Relaxed structures from a DFT study of Re on Al's site in Ga7AlAs8 (F-43m)

They can include metastable forms and reference structures, such as a clean host or a free molecule. Learned potentials proposed many of the starting structures, and made any amorphous part.

A periodic cell (Al7As64Ga56Re, charge +2, atomic moments summing to 1.7 μB), relaxed in r2SCAN:
128
Lattice="-11.3396 0 11.3396 0 11.3396 11.3396 -11.3396 11.3396 0" pbc="T T T"
Ga -2.84 2.838 0.009
Ga -5.67 5.669 0.019
Ga -8.5 8.498 0.009
Ga -11.339 11.338 0
As -1.414 1.416 1.415
As -4.252 4.253 1.426
As -7.086 7.086 1.425
As -9.921 9.923 1.418
Ga -2.838 0.01 2.839
Ga -5.677 2.837 2.837
Ga -0.008 2.838 2.84
Ga -11.329 8.498 2.84
Ga -8.499 11.331 2.841
As -12.757 9.92 4.24
As -9.921 12.756 4.244
As -4.253 1.425 4.253
As -7.085 4.255 4.254
As -1.425 4.253 4.252
As -9.913 7.086 4.253
As -4.256 7.084 4.255
As -7.086 9.913 4.252
Ga -5.669 0.019 5.67
Ga -8.501 2.837 5.662
Ga -2.837 2.837 5.677
Ga -11.318 5.669 5.669
Al -5.669 5.669 5.669
Ga -0.019 5.669 5.67
Ga -14.146 8.532 5.714
Ga -8.502 8.502 5.677
Al -11.341 11.338 5.679
Ga -5.669 11.319 5.669
Ga -8.532 14.146 5.715
As -7.087 1.424 7.087
As -9.913 4.252 7.087
As -4.254 4.255 7.084
As -12.736 7.087 7.086
As -7.084 7.085 7.083
As -1.425 7.086 7.086
As -15.592 9.939 7.088
As -9.922 9.924 7.084
As -4.252 9.913 7.086
As -7.087 12.738 7.086
As -12.755 12.756 7.084
As -9.938 15.592 7.089
Ga -8.501 0.009 8.501
Ga -11.331 2.838 8.499
Ga -5.662 2.837 8.501
Ga -14.142 5.717 8.536
Ga -8.501 5.677 8.501
Ga -16.967 8.533 8.534
Ga -11.327 8.517 8.516
Ga -5.677 8.501 8.502
Ga -0.008 8.499 8.5
Ga -8.516 11.328 8.517
Ga -2.84 11.331 8.498
Ga -14.163 11.351 8.515
Ga -5.716 14.145 8.534
Ga -11.352 14.164 8.515
Ga -14.176 17.001 8.501
Ga -8.531 16.969 8.531
As -9.924 1.417 9.924
As -12.756 4.241 9.923
As -7.087 4.252 9.914
As -15.594 7.087 9.941
As -9.921 7.086 9.922
As -4.253 7.085 9.913
As -18.438 9.924 9.924
As -12.755 9.925 9.924
As -7.084 9.923 9.922
As -1.417 9.924 9.921
As -15.593 12.757 9.923
As -9.923 12.757 9.923
As -4.243 12.756 9.922
As -12.755 15.595 9.923
As -7.088 15.593 9.938
As -9.923 18.436 9.923
Ga -8.499 2.838 11.331
Al -11.339 5.682 11.338
Ga -5.668 5.668 11.319
Ga -8.515 8.516 11.329
Ga -2.838 8.498 11.329
Al -16.997 11.341 11.338
Ga -11.338 11.34 11.338
Al -5.679 11.338 11.341
Ga -14.161 14.163 11.327
Al -11.341 17 11.341
Ga -14.163 8.516 11.35
Ga -8.515 14.164 11.351
As -7.085 7.086 12.738
As -15.59 15.592 12.739
As -9.924 4.241 12.755
As -12.756 7.085 12.755
As -15.593 9.924 12.755
As -9.924 9.925 12.755
As -4.238 9.922 12.757
As -18.435 12.757 12.757
As -12.754 12.754 12.754
As -7.083 12.757 12.755
As -9.923 15.595 12.755
As -12.758 18.437 12.759
Ga -8.537 5.715 14.143
Ga -5.713 8.534 14.145
Ga -16.962 14.145 14.145
Ga -14.147 16.965 14.148
Ga -14.177 5.678 14.177
Ga -17 8.502 14.176
Ga -11.35 8.516 14.163
Ga -14.161 11.327 14.161
Ga -8.514 11.351 14.163
Ga -11.326 14.162 14.16
Ga -8.501 17.001 14.176
As -9.942 7.087 15.594
As -12.756 9.924 15.593
As -7.087 9.94 15.593
As -15.592 12.737 15.591
As -9.922 12.757 15.593
As -18.398 15.623 15.618
As -12.737 15.592 15.589
As -15.625 18.396 15.624
Ga -14.176 8.501 17.001
Ga -8.534 8.533 16.967
Al -11.339 11.341 16.997
Ga -14.145 14.145 16.96
Re -17.007 17 17.01
As -9.924 9.924 18.438
As -12.758 12.757 18.434
As -15.617 15.621 18.4
As -18.392 18.396 18.392

A periodic cell (Al7As64Ga56Re), relaxed in r2SCAN:
128
Lattice="-11.3396 0 11.3396 0 11.3396 11.3396 -11.3396 11.3396 0" pbc="T T T"
Ga -0.001 -0.001 0.001
Ga -8.505 8.502 0.001
As -1.418 1.416 1.418
As -4.255 4.252 1.42
As -7.087 7.085 1.419
As -9.923 9.921 1.419
Ga -2.837 -0.001 2.837
Ga -2.836 5.671 2.836
Ga -11.341 8.502 2.838
Ga -5.668 8.503 2.835
Ga -8.504 11.339 2.837
Ga -11.34 14.174 2.837
As -4.255 1.417 4.255
As -7.087 4.252 4.255
As -1.42 4.252 4.254
As -9.922 7.084 4.255
As -4.256 7.084 4.256
As -12.761 9.919 4.252
As -7.088 9.919 4.254
As -9.926 12.753 4.253
Al -5.671 5.667 5.671
Ga -14.176 8.503 5.679
Ga -8.506 8.503 5.674
Ga -2.835 8.503 5.668
Al -11.342 11.335 5.673
Ga -5.671 11.338 5.671
Ga -14.175 14.172 5.674
Ga -8.507 14.172 5.676
Ga -11.34 17.007 5.671
As -7.087 1.417 7.087
As -9.922 4.252 7.087
As -4.255 4.252 7.087
As -12.753 7.087 7.09
As -7.086 7.084 7.086
As -1.419 7.084 7.087
As -15.59 9.927 7.092
As -9.924 9.922 7.088
As -4.255 9.919 7.087
As -12.755 12.753 7.087
As -7.09 12.752 7.089
As -9.927 15.588 7.09
Ga -14.177 5.675 8.504
Ga -8.506 5.672 8.506
Ga -17.004 8.502 8.504
Ga -11.338 8.504 8.506
Ga -5.674 8.503 8.506
Ga -0.001 8.502 8.504
Ga -14.173 11.342 8.508
Ga -8.506 11.335 8.506
Ga -2.837 11.339 8.504
Ga -17.007 14.172 8.506
Ga -11.344 14.172 8.508
Ga -5.677 14.171 8.507
Ga -14.175 17.005 8.506
Ga -8.508 17.002 8.507
As -9.924 1.417 9.923
As -12.759 4.252 9.922
As -7.088 4.252 9.922
As -15.592 7.087 9.927
As -9.925 7.086 9.925
As -4.255 7.084 9.922
As -18.429 9.92 9.922
As -12.757 9.921 9.924
As -7.088 9.922 9.924
As -1.419 9.921 9.923
As -15.594 12.754 9.926
As -9.924 12.755 9.923
As -4.253 12.753 9.926
As -12.756 15.592 9.925
As -7.091 15.588 9.927
As -9.926 18.428 9.925
Al -11.341 5.671 11.34
Ga -14.175 8.504 11.343
Ga -8.506 8.504 11.338
Ga -2.837 8.502 11.34
Al -17.008 11.336 11.34
Ga -11.34 11.338 11.341
Al -5.673 11.336 11.342
Ga -19.844 14.174 11.342
Ga -14.173 14.172 11.338
Ga -8.508 14.171 11.344
Ga -2.837 14.174 11.339
Ga -17.011 17.007 11.342
Al -11.342 17.006 11.341
Ga -5.672 17.007 11.339
As -9.924 4.251 12.758
As -12.756 7.085 12.756
As -7.091 7.087 12.754
As -15.593 9.922 12.757
As -9.924 9.92 12.758
As -4.251 9.92 12.759
As -18.427 12.755 12.757
As -12.758 12.754 12.758
As -7.087 12.754 12.755
As -15.592 15.588 12.755
As -9.925 15.592 12.756
As -12.758 18.427 12.758
Ga -8.506 5.674 14.176
Ga -11.344 8.503 14.175
Ga -5.679 8.505 14.175
Ga -14.176 11.336 14.175
Ga -8.508 11.342 14.173
Ga -17.006 14.174 14.177
Ga -11.338 14.171 14.173
Ga -5.674 14.172 14.175
Ga -14.175 17.001 14.175
Ga -8.506 17.005 14.175
As -9.928 7.087 15.592
As -12.758 9.922 15.593
As -7.093 9.927 15.59
As -15.593 12.752 15.592
As -9.927 12.754 15.594
As -18.395 15.626 15.63
As -12.754 15.587 15.591
As -15.626 18.394 15.624
Ga -8.506 8.503 17.004
Al -11.341 11.337 17.008
Ga -14.177 14.174 17.005
Ga -8.506 14.172 17.007
Re -17.006 17.008 17.009
Ga -11.342 17.007 17.01
Ga -17.011 22.676 17.01
As -9.923 9.921 18.429
As -12.758 12.755 18.427
As -15.629 15.624 18.395
As -18.395 18.389 18.393
Ga -8.505 11.338 19.844
Ga -11.342 14.174 19.843

A periodic cell (Al7As64Ga56Re, charge -2), relaxed in r2SCAN:
128
Lattice="-11.3396 0 11.3396 0 11.3396 11.3396 -11.3396 11.3396 0" pbc="T T T"
Ga -0.001 0 0.002
As -1.417 1.418 1.423
As -4.252 4.249 1.416
As -7.088 7.085 1.411
As -9.923 9.921 1.416
As -1.416 4.251 4.25
As -4.256 1.408 4.251
As -7.09 4.254 4.252
As -9.933 7.087 4.253
As -4.257 7.088 4.253
As -12.753 9.933 4.252
As -7.091 9.929 4.252
As -9.933 12.751 4.255
Ga -2.837 2.831 5.664
Al -5.675 5.672 5.669
Ga -8.512 8.509 5.667
Al -11.344 11.341 5.66
As -7.091 1.409 7.088
As -9.928 4.248 7.092
As -4.259 4.254 7.083
As -12.773 7.086 7.088
As -7.091 7.09 7.087
As -1.416 7.086 7.086
As -15.593 9.91 7.087
As -9.934 9.925 7.087
As -4.254 9.927 7.091
As -12.76 12.754 7.083
As -7.093 12.764 7.095
As -9.915 15.591 7.087
Ga -11.342 2.824 8.516
Ga -5.677 2.833 8.505
Ga -8.509 5.669 8.508
Ga -2.838 5.672 8.506
Ga -11.348 8.495 8.5
Ga -5.672 8.508 8.508
Ga -14.186 11.336 8.496
Ga -8.502 11.338 8.5
Ga -2.827 11.337 8.516
Ga -11.343 14.183 8.494
Ga -11.335 19.845 8.51
As -9.918 1.414 9.926
As -12.747 4.244 9.941
As -7.091 4.252 9.929
As -15.594 7.083 9.908
As -9.928 7.086 9.93
As -4.258 7.087 9.928
As -18.424 9.923 9.927
As -12.762 9.922 9.922
As -7.089 9.924 9.933
As -1.413 9.916 9.926
As -4.25 12.743 9.939
As -15.6 12.754 9.925
As -9.926 12.761 9.918
As -12.759 15.597 9.926
As -7.087 15.586 9.909
As -9.925 18.419 9.925
Al -11.341 5.66 11.344
Ga -14.183 8.493 11.332
Ga -8.498 8.492 11.349
Al -17.022 11.341 11.342
Ga -11.342 11.341 11.339
Al -5.66 11.336 11.344
Ga -19.85 14.167 11.347
Ga -14.189 14.185 11.343
Ga -8.499 14.178 11.336
Ga -2.829 14.162 11.342
Al -11.345 17.02 11.341
Ga -14.171 19.846 11.343
Ga -17.016 17.01 11.356
As -9.934 4.25 12.75
As -15.595 9.925 12.75
As -4.253 9.93 12.75
As -12.754 7.088 12.755
As -7.087 7.087 12.781
As -9.926 9.918 12.758
As -18.427 12.757 12.76
As -12.765 12.76 12.758
As -7.088 12.75 12.756
As -15.597 15.594 12.772
As -9.93 15.594 12.753
As -12.76 18.426 12.759
Ga -14.173 5.67 14.171
Ga -17.014 8.509 14.17
Ga -11.334 8.493 14.185
Ga -19.853 11.346 14.168
Ga -14.183 11.34 14.181
Ga -8.501 11.332 14.181
Ga -22.674 14.167 14.169
Ga -17.032 14.19 14.199
Ga -11.346 14.18 14.182
Ga -5.67 14.168 14.172
Ga -19.834 16.983 14.189
Ga -14.194 17.031 14.197
Ga -8.511 17.012 14.171
Ga -16.982 19.832 14.189
Ga -11.347 19.851 14.168
Ga -14.17 22.673 14.166
As -9.907 7.086 15.596
As -12.752 9.925 15.595
As -7.09 9.905 15.591
As -15.59 12.762 15.595
As -9.929 12.751 15.596
As -12.771 15.588 15.598
As -15.642 18.392 15.649
As -18.39 15.64 15.652
Ga -14.175 8.508 17.01
Al -11.34 11.335 17.025
Ga -17.012 11.352 17.014
Ga -19.832 14.182 16.99
Ga -14.186 14.178 17.038
Ga -8.509 14.17 17.011
Ga -22.667 17.008 17.005
Re -16.992 16.988 17.003
Ga -11.354 17.006 17.015
Ga -19.823 19.821 17.035
Ga -14.184 19.834 16.986
Ga -17.014 22.66 17.007
As -9.924 9.92 18.425
As -12.753 12.748 18.435
As -15.639 15.629 18.398
As -18.368 18.367 18.369
Ga -16.987 14.172 19.838
Ga -19.824 17.028 19.822
Ga -14.178 16.981 19.84
Ga -17.034 19.824 19.825
Ga -19.851 22.669 19.851
Ga -17.007 17.003 22.664
Ga -19.851 19.847 22.673

A periodic cell (Al7As64Ga56Re, charge -1, atomic moments summing to 0.6 μB), relaxed in r2SCAN:
128
Lattice="-11.3396 0 11.3396 0 11.3396 11.3396 -11.3396 11.3396 0" pbc="T T T"
Ga -2.833 2.829 0.003
As -1.416 1.413 1.419
As -4.255 4.252 1.418
As -7.088 7.088 1.416
As -9.921 9.918 1.419
Ga -2.835 5.671 2.835
Ga -5.672 8.509 2.835
Ga -11.339 14.171 2.833
As -4.255 1.412 4.253
As -7.088 4.253 4.254
As -1.417 4.253 4.254
As -9.926 7.088 4.254
As -4.256 7.087 4.255
As -12.755 9.926 4.253
As -7.087 9.928 4.255
As -9.926 12.756 4.252
Al -5.671 5.669 5.671
Ga -8.507 8.508 5.67
Al -11.34 11.34 5.665
Ga -14.175 14.17 5.67
As -7.089 1.412 7.086
As -9.925 4.252 7.087
As -4.254 4.252 7.086
As -12.764 7.087 7.091
As -7.087 7.088 7.085
As -1.416 7.089 7.087
As -15.593 9.913 7.087
As -9.927 9.926 7.087
As -4.254 9.927 7.088
As -12.756 12.752 7.086
As -7.089 12.765 7.092
As -9.921 15.591 7.088
Ga -5.671 2.831 8.505
Ga -8.507 5.671 8.505
Ga -2.835 5.671 8.506
Ga -11.342 8.502 8.501
Ga -5.672 8.508 8.506
Ga -14.182 11.337 8.498
Ga -8.504 11.344 8.501
Ga -2.831 11.341 8.51
Ga -11.341 14.178 8.5
As -9.922 1.412 9.924
As -12.752 4.249 9.932
As -7.088 4.253 9.923
As -15.59 7.086 9.918
As -9.927 7.086 9.924
As -4.253 7.09 9.925
As -18.424 9.922 9.924
As -12.761 9.924 9.92
As -7.089 9.927 9.924
As -1.417 9.918 9.922
As -4.252 12.749 9.933
As -15.596 12.753 9.924
As -9.924 12.761 9.923
As -12.758 15.593 9.924
As -7.086 15.591 9.918
As -9.924 18.421 9.924
Al -11.338 5.665 11.343
Ga -14.18 8.502 11.339
Ga -8.504 8.503 11.339
Al -17.016 11.341 11.342
Ga -11.341 11.34 11.34
Al -5.667 11.337 11.342
Ga -19.847 14.17 11.34
Ga -14.182 14.179 11.341
Ga -8.5 14.18 11.339
Ga -17.012 17.012 11.347
Al -11.342 17.012 11.34
Ga -14.172 19.847 11.345
Ga -11.339 22.673 11.34
As -9.925 4.25 12.756
As -12.757 7.086 12.754
As -7.092 7.09 12.76
As -15.595 9.926 12.755
As -9.922 9.924 12.759
As -4.255 9.925 12.754
As -18.428 12.76 12.759
As -12.759 12.761 12.757
As -7.088 12.753 12.755
As -15.593 15.594 12.761
As -9.926 15.593 12.756
As -12.758 18.424 12.756
Ga -11.342 8.503 14.177
Ga -19.847 11.344 14.172
Ga -14.181 11.345 14.178
Ga -8.499 11.337 14.182
Ga -17.022 14.191 14.189
Ga -11.343 14.18 14.181
Ga -5.672 14.17 14.174
Ga -19.835 16.998 14.185
Ga -14.187 17.021 14.186
Ga -8.508 17.009 14.174
Ga -16.998 19.833 14.182
Ga -11.346 19.845 14.172
Ga -14.174 22.673 14.171
As -9.921 7.09 15.589
As -12.757 9.927 15.593
As -7.088 9.912 15.592
As -15.59 12.765 15.594
As -9.927 12.753 15.593
As -18.388 15.642 15.642
As -12.764 15.592 15.595
As -15.638 18.389 15.634
Ga -14.175 8.508 17.01
Al -11.339 11.337 17.015
Ga -17.009 11.353 17.012
Ga -19.836 14.186 16.999
Ga -14.176 14.178 17.025
Ga -8.507 14.17 17.009
Ga -22.672 17.011 17.009
Re -16.992 16.999 17.016
Ga -11.349 17.01 17.011
Ga -19.835 19.83 17.02
Ga -14.184 19.833 16.997
Ga -17.011 22.666 17.009
As -9.924 9.922 18.424
As -12.751 12.75 18.431
As -15.624 15.617 18.4
As -18.387 18.379 18.376
Ga -16.996 14.177 19.844
Ga -11.34 14.169 19.848
Ga -19.834 17.019 19.832
Ga -14.179 16.993 19.84
Ga -22.672 19.846 19.846
Ga -17.023 19.828 19.83
Ga -19.847 22.671 19.846
Ga -17.009 17.009 22.672
Ga -19.847 19.844 22.673

A periodic cell (Al7As64Ga56Re, charge +1, atomic moments summing to 0.9 μB), relaxed in r2SCAN with forces of up to 0.10 eV/Å left:
128
Lattice="-11.3396 0 11.3396 0 11.3396 11.3396 -11.3396 11.3396 0" pbc="T T T"
Ga -2.837 2.837 0.005
Ga -5.671 5.668 0.008
Ga -8.502 8.501 0.004
Ga -11.338 11.338 0.001
As -1.415 1.415 1.416
As -4.253 4.253 1.422
As -7.086 7.086 1.421
As -9.919 9.923 1.419
Ga -2.836 0.004 2.839
Ga -5.674 2.835 2.837
Ga -0.004 2.836 2.838
Ga -2.836 5.674 2.837
Ga -11.333 8.5 2.837
Ga -8.5 11.338 2.839
As -12.758 9.918 4.246
As -9.924 12.756 4.25
As -4.253 1.421 4.255
As -7.085 4.254 4.254
As -1.422 4.251 4.255
As -9.917 7.085 4.254
As -4.255 7.084 4.255
As -7.087 9.915 4.253
Ga -5.67 0.008 5.671
Ga -11.329 5.668 5.67
Al -5.67 5.668 5.67
Ga -0.008 5.668 5.671
Ga -14.164 8.513 5.693
Ga -8.503 8.502 5.677
Al -11.341 11.336 5.677
Ga -5.67 11.329 5.669
Ga -14.176 14.175 5.678
Ga -8.514 14.162 5.691
As -7.088 1.421 7.088
As -9.916 4.251 7.088
As -4.254 4.254 7.087
As -12.743 7.089 7.088
As -7.084 7.084 7.086
As -1.422 7.085 7.087
As -15.592 9.931 7.089
As -9.922 9.923 7.088
As -4.253 9.916 7.086
As -7.086 12.747 7.088
As -12.754 12.755 7.087
As -9.93 15.589 7.088
Ga -8.502 0.002 8.503
Ga -11.335 2.836 8.503
Ga -14.156 5.696 8.522
Ga -8.502 5.674 8.504
Ga -16.987 8.516 8.517
Ga -11.333 8.512 8.512
Ga -5.674 8.502 8.504
Ga -0.005 8.5 8.504
Ga -14.169 11.346 8.511
Ga -8.509 11.332 8.511
Ga -2.838 11.336 8.501
Ga -17.004 14.174 8.505
Ga -11.346 14.168 8.511
Ga -5.692 14.161 8.518
Ga -14.176 17.003 8.505
Ga -8.522 16.986 8.521
As -9.922 1.416 9.924
As -12.756 4.245 9.924
As -7.086 4.252 9.919
As -15.593 7.088 9.933
As -9.923 7.086 9.924
As -4.254 7.084 9.92
As -18.432 9.921 9.923
As -12.757 9.924 9.925
As -7.085 9.923 9.923
As -1.418 9.924 9.923
As -15.592 12.755 9.926
As -9.923 12.756 9.923
As -4.247 12.757 9.923
As -12.754 15.594 9.924
As -7.089 15.589 9.931
As -9.926 18.432 9.927
Ga -8.501 2.837 11.338
Al -11.341 5.677 11.339
Ga -5.67 5.667 11.334
Ga -14.169 8.51 11.347
Ga -8.509 8.511 11.334
Ga -2.837 8.5 11.335
Al -17.002 11.339 11.34
Ga -11.337 11.339 11.34
Al -5.675 11.338 11.341
Ga -14.167 14.169 11.333
Ga -8.511 14.168 11.348
Al -11.341 17.004 11.342
As -7.087 7.088 12.749
As -9.927 4.245 12.754
As -12.756 7.086 12.757
As -15.592 9.923 12.757
As -9.923 9.922 12.758
As -4.243 9.921 12.758
As -18.429 12.758 12.758
As -12.757 12.753 12.755
As -7.084 12.755 12.755
As -15.592 15.588 12.75
As -9.924 15.593 12.756
As -12.757 18.433 12.758
Ga -8.523 5.692 14.158
Ga -17.004 8.502 14.175
Ga -11.345 8.508 14.171
Ga -5.691 8.518 14.162
Ga -14.168 11.332 14.17
Ga -8.51 11.346 14.17
Ga -16.987 14.163 14.167
Ga -11.333 14.166 14.166
Ga -14.158 16.983 14.161
Ga -8.503 17.004 14.175
As -9.932 7.086 15.594
As -12.756 9.923 15.593
As -7.088 9.932 15.592
As -15.593 12.745 15.591
As -9.925 12.756 15.593
As -18.396 15.636 15.626
As -12.745 15.589 15.591
As -15.623 18.384 15.624
Ga -14.175 8.502 17.004
Ga -8.517 8.517 16.989
Al -11.341 11.34 17.003
Ga -14.164 14.162 16.984
Ga -8.503 14.175 17.003
Re -17.004 17.004 17.014
As -9.925 9.922 18.433
As -12.759 12.759 18.431
As -15.618 15.63 18.397
As -18.394 18.383 18.39

A periodic cell (Al3As32Ga28Re, charge +2, net moment 2 μB), relaxed in HSE06 with forces of up to 0.12 eV/Å left:
64
Lattice="0 11.3396 0 -11.3396 0 0 0 0 11.3396" pbc="T T T"
Al -0.001 5.677 0
Ga -2.822 8.514 0.001
Al -5.66 11.335 0
As -7.088 1.422 1.413
As -1.413 1.415 1.412
As -9.915 4.249 1.414
As -4.247 4.253 1.396
As -7.084 7.089 1.396
As -1.426 7.091 1.426
As -9.921 9.924 1.412
As -4.245 9.911 1.425
Ga -8.507 0.008 2.82
Ga -11.329 2.829 2.821
Ga -5.615 2.812 2.803
Ga -2.813 5.622 2.812
Ga -8.522 5.719 2.803
Ga -5.712 8.522 2.812
Ga -0.002 8.514 2.822
Ga -2.823 11.334 2.822
As -9.918 1.418 4.246
As -4.249 1.4 4.248
As -1.396 4.253 4.247
As -9.936 7.086 4.247
As -7.083 9.939 4.245
As -1.426 9.91 4.245
As -7.066 4.269 4.25
As -4.319 7.016 4.319
Ga -2.804 2.813 5.613
Ga -8.523 8.531 5.613
Ga -5.668 0.002 5.667
Ga -8.522 2.813 5.7
Re -5.7 5.637 5.696
Ga -11.333 5.668 5.668
Ga -2.812 8.523 5.713
Al 0 11.335 5.66
As -7.085 1.405 7.085
As -1.414 1.422 7.086
As -9.931 4.25 7.084
As -4.253 4.271 7.062
As -7.064 7.083 7.064
As -1.396 7.089 7.084
As -9.913 9.921 7.087
As -4.247 9.939 7.083
Ga -8.508 0.002 8.507
Ga -2.821 0.009 8.506
Ga -11.334 2.829 8.508
Ga -5.701 2.814 8.521
Ga -8.522 5.634 8.521
Ga -2.804 5.72 8.522
Ga -11.328 8.515 8.507
Ga -5.614 8.531 8.523
As -9.924 1.412 9.923
As -4.247 1.419 9.917
As -1.415 4.248 9.914
As -7.085 4.25 9.931
As -9.917 7.089 9.916
As -4.248 7.086 9.935
As -7.087 9.92 9.912
As -1.413 9.924 9.92
Ga -8.509 2.829 11.333
Ga -2.821 2.829 11.329
Ga -5.668 5.668 11.333
Ga -8.507 8.515 11.328
Ga -11.338 11.338 11.337

A periodic cell (Al3As32Ga28Re, charge -1, net moment 1 μB), relaxed in HSE06 with forces of up to 0.15 eV/Å left:
64
Lattice="0 11.3396 0 -11.3396 0 0 0 0 11.3396" pbc="T T T"
As -7.079 1.421 1.417
As -1.417 1.42 1.417
As -4.255 4.249 1.422
As -9.915 4.256 1.416
As -7.086 7.082 1.422
As -1.404 7.091 1.404
As -9.915 9.919 1.416
As -4.244 9.931 1.403
Ga -8.499 -0.001 2.836
Ga -2.835 0.001 2.834
Ga -11.337 2.837 2.837
Ga -2.821 5.675 2.82
Ga -11.334 8.501 2.834
Ga -5.66 8.515 2.82
Ga -5.688 2.859 2.866
Ga -8.477 5.648 2.866
As -9.932 1.404 4.245
As -4.217 7.119 4.215
As -1.404 9.931 4.244
As -4.251 1.419 4.251
As -1.423 4.249 4.254
As -9.916 7.085 4.251
As -7.087 9.913 4.254
As -7.043 4.293 4.359
Re -5.608 5.727 5.607
Ga -8.506 2.83 5.656
Ga -2.867 2.859 5.688
Ga -11.338 5.667 5.669
Ga -8.476 8.469 5.689
Ga -2.822 8.514 5.658
Al -11.338 11.337 5.662
Ga -5.669 11.338 5.669
As -4.361 4.293 7.043
As -7.042 6.974 7.042
As -7.085 1.42 7.085
As -1.417 1.42 7.078
As -9.915 4.251 7.085
As -1.423 7.082 7.086
As -9.916 9.919 7.078
As -4.254 9.913 7.086
Ga -2.837 -0.001 8.498
Ga -11.337 2.838 8.496
Ga -5.657 2.829 8.506
Ga -2.867 5.647 8.476
Ga -8.507 5.679 8.507
Ga -11.337 8.498 8.498
Ga -5.689 8.469 8.475
Ga -8.497 11.338 8.496
As -9.921 1.414 9.92
As -4.246 1.403 9.932
As -7.085 4.25 9.915
As -1.417 4.257 9.915
As -9.933 7.09 9.933
As -4.251 7.085 9.915
As -7.078 9.919 9.916
As -1.417 9.919 9.914
Ga -8.497 2.838 11.336
Ga -2.837 2.837 11.337
Ga -5.669 5.667 11.336
Al 0.001 5.672 11.338
Ga -8.499 8.499 11.336
Ga -2.835 8.501 11.333
Al -5.663 11.337 11.338
Ga 0 11.336 11.338

A periodic cell (Al3As32Ga28Re, charge -2), relaxed in HSE06:
64
Lattice="0 11.3396 0 -11.3396 0 0 0 0 11.3396" pbc="T T T"
Ga -8.499 2.837 0.006
Ga -2.84 2.829 0.005
Ga -8.507 8.496 0.005
Ga -2.842 8.494 0.002
As -7.078 1.413 1.421
As -1.422 1.411 1.422
As -4.265 4.237 1.424
As -9.922 4.258 1.421
As -7.099 7.071 1.424
As -1.399 7.082 1.399
As -9.925 9.914 1.422
As -4.253 9.936 1.399
Ga -0.006 2.83 2.84
Ga -2.811 5.648 2.809
Ga -5.688 8.525 2.809
Ga -0.003 8.494 2.841
Ga -8.506 11.33 2.839
Ga -2.841 11.333 2.841
Ga -5.714 2.87 2.894
Ga -8.466 5.622 2.894
As -4.133 7.203 4.129
As -9.928 1.407 4.24
As -4.252 1.416 4.252
As -1.426 4.237 4.265
As -9.919 7.083 4.252
As -7.099 9.909 4.265
As -1.4 9.936 4.253
As -6.999 4.337 4.415
Re -5.517 5.819 5.518
Ga -8.49 2.846 5.639
Al -11.331 0.004 5.66
Ga -5.674 0 5.673
Ga -2.896 2.87 5.714
Ga -11.335 5.662 5.673
Ga -8.466 8.44 5.714
Ga -2.811 8.524 5.684
As -4.418 4.335 7.001
As -7 6.918 7.001
As -7.091 1.423 7.091
As -1.421 1.413 7.077
As -9.913 4.244 7.091
As -1.426 7.07 7.097
As -9.922 9.914 7.077
As -4.265 9.909 7.097
Ga -5.64 2.844 8.491
Ga -0.007 2.837 8.498
Ga -2.895 5.622 8.466
Ga -8.492 5.696 8.491
Ga -5.714 8.441 8.466
Ga -0.006 8.496 8.505
Ga -8.499 11.329 8.498
Ga -2.84 11.33 8.505
As -9.921 1.415 9.92
As -4.24 1.406 9.928
As -7.092 4.244 9.912
As -1.421 4.258 9.922
As -9.93 7.096 9.928
As -4.252 7.084 9.919
As -7.078 9.914 9.922
As -1.422 9.913 9.924
Al -5.661 0.004 11.331
Al -11.332 5.675 11.331
Ga -5.674 5.662 11.334
Ga 0.001 11.336 11.338

A periodic cell (Al3As32Ga28Re, charge +4), relaxed in HSE06:
64
Lattice="0 11.3396 0 -11.3396 0 0 0 0 11.3396" pbc="T T T"
As -7.092 1.422 1.413
As -1.404 1.421 1.403
As -9.914 4.244 1.413
As -4.263 4.251 1.389
As -7.085 7.073 1.389
As -1.418 7.11 1.415
As -9.915 9.932 1.404
As -4.225 9.918 1.415
Ga -2.745 5.577 2.744
Ga -5.759 8.591 2.744
Ga -8.508 0.01 2.807
Ga -2.814 0.026 2.813
Ga -11.326 2.827 2.807
Ga -5.613 2.793 2.788
Ga -8.543 5.723 2.788
Ga -11.31 8.522 2.813
As -9.916 1.42 4.239
As -1.418 9.918 4.223
As -4.261 1.405 4.26
As -7.052 4.284 4.283
As -1.389 4.251 4.261
As -9.931 7.075 4.26
As -7.084 9.947 4.261
As -4.394 6.941 4.395
Ga -2.788 2.794 5.612
Ga -8.542 8.547 5.611
Al -11.327 0.009 5.67
Ga -5.672 0.013 5.673
Ga -8.536 2.8 5.725
Re -5.716 5.62 5.712
Ga -11.322 5.663 5.673
Ga -2.745 8.59 5.759
As -4.285 4.288 7.048
As -7.048 7.051 7.047
As -7.097 1.393 7.095
As -1.415 1.421 7.09
As -9.943 4.239 7.096
As -1.39 7.074 7.085
As -9.915 9.921 7.09
As -4.261 9.946 7.084
Ga -8.52 0.002 8.519
Ga -2.808 0.01 8.508
Ga -11.334 2.816 8.519
Ga -5.725 2.801 8.535
Ga -8.535 5.611 8.535
Ga -2.787 5.723 8.543
Ga -11.326 8.528 8.509
Ga -5.613 8.549 8.543
As -9.929 1.406 9.927
As -4.24 1.422 9.915
As -7.096 4.24 9.941
As -1.415 4.244 9.914
As -9.914 7.096 9.915
As -4.262 7.074 9.929
As -7.091 9.921 9.914
As -1.404 9.932 9.914
Al -5.671 0.01 11.327
Ga -8.519 2.816 11.332
Ga -2.808 2.828 11.326
Al -11.326 5.664 11.327
Ga -5.673 5.663 11.322
Ga -8.508 8.528 11.326
Ga -2.814 8.521 11.309
Ga -11.337 11.338 11.336
